First-principles data

When a Br atom (in BBr2; bonded to B; one of 2 alike) of the adsorbed product of the step O-H* + BBr3 → O-BBr2* + HBr on α-cristobalite SiO2(101) with 4.9 single silanols per nm² (coverage 0.61 per nm²) is calculated with PBEsol ΔSCF on r²SCAN+rVV10 geometries (remark: not checked against measurements; the product may have lower forms), the core-level Br 3d5/2 binding-energy shift (relative to Br bonded to B in gaseous BBr3) is -0.89 eV.
We ran PBEsol on HSE06 geometries on the fluorine-beryllium pair (FC–BeSi) in 4H-silicon carbide (4H polytype, charge 0, spin 1/2, on the hexagonal site of Si and the quasi-cubic site of C, about C1 symmetry, nucleus: Si with 3 C at 1.83 to 1.85 Å and 1 F at 1.85 Å, 3.45 Å from the atom with the most spin) (remark: this charge is never the stable one) and found that its net spin on the atom (in its Voronoi cell) is 0.046 electrons.
When a single Cr adatom on Cu(111) is calculated with r²SCAN+rVV10, the distance to the nearest Cu atom (at the easiest hop's saddle) is 2.47 Å, the height above the clean surface's outermost atom (at the easiest hop's saddle) is 2.02 Å, the Bader charge (at the easiest hop's saddle) is 0.53 e and the magnitude of its Hirshfeld spin moment (at the easiest hop's saddle) is 4.62 μB.
We ran DFT-LDA on Al,H-codoped polar orthorhombic ZrO₂ (Pca2₁) with Al on 6.25% of cation sites and H on 3.12% of anion sites (fully relaxed, one Zr₃₀Al₂O₆₂H₂ SQS, uniform switching through the tetragonal P4_2/nmc structure) (remark: not checked against measurements) and found that its switching barrier is 45.1 meV per formula unit, its energy of the reversed state relative to the start, with the dopants left in place is 34.4 meV per formula unit and its spontaneous polarization (half the charge switched along c) is 51.9 μC/cm².
We ran RPBE//r²SCAN+rVV10 on the etch step (*Ge)2(*GeH)Ge• + HF(g) → (*Ge)2(*GeH)GeF + H(g) (the dangling bond taking F from HF) on H-terminated Ge(100)-(2×1) (one H per dimer atom) (cell area 1.28 nm²) (remark: not checked against measurements) and found that its reaction energy (from the separated reactants to the separated products) is 1.29 eV.
When the 9-cation-layer free-standing (110) slab of NaCl-type GaN (Fm-3m) (adsorbate-free) is calculated with r²SCAN+rVV10 (remark: not checked against measurements; it may have no barrier to the lower form; only metastable), the mean cation Bader charge in cation layer 1 (counted from the surface, mean of both faces) is 1.43 e, the mean cation Bader charge in cation layer 2 (counted from the surface, mean of both faces) is 1.71 e, the mean cation Bader charge in cation layer 3 (counted from the surface, mean of both faces) is 1.73 e, the mean cation Bader charge in cation layer 4 (counted from the surface, mean of both faces) is 1.73 e and the mean cation Bader charge in cation layer 5 (counted from the surface, mean of both faces) is 1.74 e.
We ran r²SCAN on Cu at the Σ5 (210)[001] symmetric tilt grain boundary in bcc W (most stable site, one solute atom per 0.90 nm²) and found that its shortest Cu-W distance from the solute is 2.47 Å, its Bader charge of the Cu solute is -0.60 e and its Voronoi volume of the Cu solute is 14.3 Å³.
When a single Zr atom adsorbed on a suspended 2H-MoTe₂ monolayer is calculated with rev-vdW-DF2 (remark: the same atoms are lower as another defect; not checked against measurements), the formation energy when neutral (from hcp Zr) is 4.09 eV.
When a freestanding 1.19 nm (111) film of gold (No. 225) (5 layers of atoms, upper face decorated with ordered fluorine adatoms at an areal density of 6.8 nm⁻²) is calculated with r²SCAN (remark: not checked against measurements), the adsorption energy per F atom (against ½ F2, negative if bound, without zero-point energy) is -1.80 eV.
When the reaction C2H4(g) → C2H4* (addition to dangling bonds; one C atom bonds to each site) at the two atoms of the upper terrace's last dimer (bare Si and bare Si) on otherwise H-saturated Si(001)(2×1) containing rebonded SB steps (4.73 nm² supercell) is calculated with RPBE//r²SCAN+rVV10 (remark: r2SCAN+rVV10 missed its lab check on barriers), the activation barrier (from the adsorbed state) is 0.00 eV, the transition-state energy (relative to the separated reactants) is -0.04 eV and the reverse barrier is 1.72 eV.
We ran RPBE//rev-vdW-DF2 on CH* + O* → OH* + C* on the Rh(100) surface and found that its activation barrier from the separately adsorbed reactants is 1.70 eV.
We ran r²SCAN molecular dynamics on one impact of a neutral 50 eV Ar atom on self-supported h-BN sheet one atomic layer thick (incident at 75° from the normal, on a line that passes 1.75 Å from N at the top and 1.78 Å from B at the top, slab at 0 K, depths below the host's highest atom, negative above it) (remark: one trajectory, not a mean) and found that its kinetic energy of the slab (at 26 fs) is 0.03 eV, its kinetic energy of the slab (at 30.2 fs) is 0.07 eV, its kinetic energy of the slab (at 40.4 fs) is 0.72 eV, its kinetic energy of the slab (at 47.3 fs) is 1.80 eV, its kinetic energy of the slab (at 69.3 fs) is 2.62 eV and its kinetic energy of the slab (at 87 fs) is 2.65 eV.
We ran HSE on an extra oxygen atom in an interstitial position near the SiO₂/SiC(11-20) boundary (4H polytype) (1.7 Å into the 4H-SiC from interface 2, bonded to 3 Si at charge +2, bonded to 1 C + 1 Si at charge -2) (remark: one site in one model; this method missed its lab check) and found that its isotropic C-13 hyperfine coupling of the atom with the most spin (charge state -1) is 68.8 MHz.
When yttrium incorporated on the silicon sublattice (YSi) in zinc-blende Si₀.₅Ge₀.₅ (ordered alloy phase, net charge 0, electron spin 1/2, defect symmetry ≈ Cs) is calculated with PBEsol on HSE06 geometries (remark: sensitive to the k-mesh), the net spin on all the Ge atoms is 0.56 electrons, the net spin on all the Si atoms is 0.38 electrons and the net spin on all the Y atoms is 0.06 electrons.
When Pca2₁ ZrO₂ with an uncompensated oxygen-vacancy concentration of 3.12% of the O sublattice ((111) film, 0% biaxial, Zr₃₂O₆₂ cell, coherent reversal (tetragonal pathway)) is calculated with r²SCAN+rVV10, the volume per cation site (at the transition state) is 33.84 Å³ and the calculated band gap (at the transition state) is 1.4 eV.
We ran binary-encounter-Bethe (BEB) theory on G0W0 levels//ωB97X-D3(BJ) on gaseous Ru(acac)3 (name: tris(acetylacetonato)ruthenium) (remark: not checked against measurements) and found that its peak total electron-impact ionization cross section is 56.6 Å² and its electron energy at the peak of the ionization cross section is 78 eV.
We ran LAK on r²SCAN geometries on an In atom (with a share of the trapped electrons; neighbours O at 2.10, 2.24, 2.25 and 2.33 Å; nearest metal Zn at 2.58 Å; 2.61 Å from the defect) at interstitial H (charge -1; as a hydroxyl; nearest metals In at 2.5 Å, In at 2.6 Å, In at 2.6 Å, Ga at 2.7 Å and Zn at 3.0 Å) in amorphous In-Ga-Zn oxide (In:Ga:Zn = 5:1:3) (remark: such values missed their lab check, which had only other elements; a learned potential made the glass; it may ionize in a larger cell; metals trap two of the electrons, and in HSE06 such forms are almost never as stable as charge +1) and found that its quadrupole coupling C_Q of ¹¹⁵In is 222 MHz and its field-gradient asymmetry η is 0.64.
We ran PBEsol ΔSCF on HSE06 geometries on a Zn atom (bonded to 3 O at 1.91 to 2.11 Å and 1 S at 2.27 Å; bonded to the added S; 1.7 Å into the amorphous InGaZnO4 from the interface) at an O vacancy with added S (charge 0; 2.6 Å into the amorphous InGaZnO4 from the interface) in a stack of amorphous InGaZnO₄ capped with amorphous Al₂O₃ (remark: atoms' shifts narrowly missed their lab check; one small model of the interface) and found that its core-level Zn 2p binding-energy shift (relative to the mean line inside the amorphous InGaZnO4 without the defect) is 0.35 eV, its initial-state part of the Zn 2p shift (relative to the mean line inside the amorphous InGaZnO4 without the defect) is 0.52 eV and its final-state (screening) part of the Zn 2p shift (relative to the mean line inside the amorphous InGaZnO4 without the defect) is -0.17 eV.
We ran LAK on r²SCAN geometries on an O atom (bonded to 1 In and 2 Ga; to 1 In and 3 Ga without the defect; 2.76 Å from the defect) at interstitial H (charge +1; as a hydroxyl; nearest metals Ga at 2.3 Å, Ga at 2.5 Å, Ga at 2.5 Å, Ga at 2.9 Å and Zn at 3.0 Å) in amorphous 2:3:1 indium-gallium-zinc oxide (remark: such values missed their lab check; a learned potential made the glass; includes a lasting rearrangement of the glass) and found that its quadrupole coupling C_Q of ¹⁷O is 5.74 MHz.
When ZrO₂:(La,Nb) in the polar Pca2₁ phase, on 6.25% and 6.25% of cation sites respectively (epitaxially strained to the (001) plane of the polar phase at +2% biaxial strain, in its own lowest-energy orientation, single Zr₂₈La₂Nb₂O₆₄ SQS) is calculated with r²SCAN+rVV10, the effective coordination number of La is 6.9, the mean bond length of La is 2.394 Å, the effective coordination number of Zr is 6.4, the mean bond length of Zr is 2.151 Å, the effective coordination number of Nb is 5.7 and the mean bond length of Nb is 2.019 Å.
When a surface Hf atom (bonded to 6 O, and to Cl of the adsorbate; 1.1 Å below the adsorbate-free surface's top heavy atom; one of 2 alike) beside intact adsorbed TaCl5 on bare, unpassivated (-111) surface of the monoclinic polymorph of HfO₂ (adsorbed at a surface density of 0.76 × 10¹⁴ per cm²) is calculated with r²SCAN ΔSCF on r²SCAN+rVV10 geometries (remark: its lab check passed, but had no case like this; less sure for a transition metal in a compound), the core-level Hf 4f7/2 binding-energy shift (relative to the substrate's own line) is 0.12 eV, the initial-state part of the Hf 4f7/2 shift (relative to the substrate's own line) is 0.11 eV and the final-state (screening) part of the Hf 4f7/2 shift (relative to the substrate's own line) is 0.01 eV.
We ran B2GP-PLYP-D3(BJ)//ωB97X-D3(BJ) on the gas-phase ion-pair formation e⁻ + HfH(NMe2)2 → HfH(NMe2)⁻ + NMe2⁺ (rearranged) + e⁻ (remark: not checked against measurements; spin-contaminated) and found that its thermochemical threshold energy at 0 K is 9.74 eV.
We ran r²SCAN+rVV10 on one He atom in glassy MgAl₂O₄ (static, min.-energy site, 1 cell, d(center–nearest atom) = 2.67 Å in pristine glass, min. contact d(He···O) = 2.69 Å) (remark: a learned potential made the glass) and found that its harmonic wavenumber of the guest with the glass held still (highest mode) is 270 cm-1, its harmonic wavenumber of the guest with the glass held still (2nd highest mode) is 190 cm-1 and its harmonic wavenumber of the guest with the glass held still (3rd highest mode) is 140 cm-1.
We ran r²SCAN+rVV10 on a freestanding (111)-oriented monoclinic Hf₀.₅Zr₀.₅O₂ (P21/c) thin film with a thickness of 6 cation layers (Hf/Zr alternating planes, non-passivated, 2 Y_Hf and 1 V_O in each 49 Å² cell, dopants placed in the second cation layer) (remark: this method missed its lab check) and found that its segregation energy from the film's middle (negative if favorable) is -0.601 eV per Y.
We ran ωB97M-V//ωB97X-D3(BJ) on the reactant-side complex (gas-phase protolysis, W(OH)₃Cl₃ + H₂O → W(OH)₄Cl₂ + HCl) (calculated as a singlet) (remark: not checked against measurements) and found that its enthalpy at 298 K relative to the separated reactants is -51.4 kJ/mol.
We ran GGA-PBEsol on polar orthorhombic (Pca21) ZrO2 with Sr on 6.25% of the cation sites and Ta on 12.5% of the cation sites (stress-free, one quasi-random Zr26Ta4Sr2O64 cell, uniform polarization reversal with oxygen crossing the cation planes, through Pbcm) (remark: the same calculation in r2SCAN+rVV10 missed its lab check; real films switch at far lower fields) and found that its intrinsic coercive field from the path's steepest slope (forward) is 13.5 MV/cm and its intrinsic coercive field from the path's steepest slope (backward) is 14.5 MV/cm.
We ran ωB97M-V/SMD//B3LYP-D4 with no outer waters on [MoO(C₂O₄)(OH)(H₂O)₂](aq) (distorted octahedral, doublet, ligand bound by 2 carboxyl O; ligand, in any protonation state: oxalate) and found that its intrinsic atomic orbital charge on Mo is 1.80 e, its intrinsic atomic orbital charge on the oxalate ligand is -1.24 e, its intrinsic atomic orbital charge on the hydroxide ligand is -0.42 e, its intrinsic atomic orbital charge on the oxo ligand is -0.49 e, its mean intrinsic atomic orbital charge per water ligand is 0.17 e and its intrinsic atomic orbital charge on the most positive H is 0.454 e.
When the 84 O atoms in a-GaZnO (Ga:Zn = 1:2) (defect-free, melt-quenched sample 4) is calculated with r²SCAN (remark: not checked against measurements; a learned potential made the glass), the standard deviation over atoms of the initial-state O 1s shift is 0.30 eV, the lowest initial-state O 1s binding-energy shift (relative to their mean) is -0.69 eV and the highest initial-state O 1s binding-energy shift (relative to their mean) is 0.81 eV.
When the aqueous-phase hydrolysis of the Sc-N linkage by water in the ScCl₂(H₂O)-NHSc(OH)₂(H₂O) cluster representing ScN (extra explicit H2O: 3, medium: pure water, reaction: hydrolysis) is calculated with PBE0-D3(BJ)/SMD//B3LYP-D4 (remark: this method missed its lab check; includes the metal's uptake of water; the metal may hold too few waters; forms with a further bridge, which can be much lower, were left out), the Gibbs energy of the reactant complex relative to the separated reactants (25 °C) is -80.8 kJ/mol, the Gibbs energy of the transition state relative to the separated reactants (Sc-N breaks and H transfer, 25 °C) is -22.2 kJ/mol and the Gibbs energy of the product complex relative to the separated reactants (25 °C) is -137.5 kJ/mol.
When Ge on Si's site next to Hf on Si's site in β-Si3N4 (P63/m) (net spin 0 μB at charge 0 and 1 μB at charge -1) is calculated with DD-r²SCAN + one-dimensional multiphonon theory with HSE06 coupling (remark: one charge is never the lowest (negative U); the pair isn't bound at some charges; such values missed their lab check badly, and real capture can be far faster), the direct multiphonon capture cross-section at 300 K (electron capture at charge 0) is 7.8e-16 cm².
When an In atom (bonded to 6 O; 2.42 Å from the defect) at an O vacancy (charge +2; the missing O was bonded to 3 In; nearest metals In at 2.0 Å, In at 2.3 Å, In at 2.4 Å, Ga at 3.1 Å and Ga at 3.4 Å) in amorphous 3:2:1 indium-gallium-zinc oxide is calculated with r²SCAN (remark: such values missed their lab check, which had only other elements; a learned potential made the glass), the quadrupole coupling C_Q of ¹¹⁵In is 98 MHz and the field-gradient asymmetry η is 0.86.
We ran RPBE//rev-vdW-DF2 on the reaction cyclo[CH(SiI3)CHCHCHCH]* → (Cp)* + SiI3* on Ni/Si-terminated NiSi(010) (axes b < a < c) (remark: not checked against measurements; an adsorbate has partly split) and found that its reaction energy (each species adsorbed separately) is -0.59 eV.